compound & space group & method & shortest Pu–F bond length [Å] & shortest K–F bond length [Å] & shortest Cs–F bond length [Å] \\
\hline
CsKPuF6 & P-31c & r²SCAN & 2.16 & 2.66 & 3.03 \\